We ran RPBE on diffusion of the pair of substitutional Zn and a vacancy on Al sites along the Σ5 (210)[001] symmetric tilt grain boundary in L12 Al3Sc (remark: not checked against measurements) and found that its segregation energy from the same defect in bulk Al3Sc (negative if bound) is -0.99 eV.
We ran RPBE on diffusion of the interstitial N along the coincidence interface of Al3Sc(111) with O-terminated α-quartz SiO2(0001) (domain-matched at 3:4 surface unit cells, 30° twist, SiO₂ carrying strains of 1.7% and 1.7%) (remark: the same calculation in r2SCAN missed its lab check; an idealized interface; a lower structure may exist) and found that its segregation energy from the same defect in bulk Al3Sc (negative if bound) is -1.69 eV.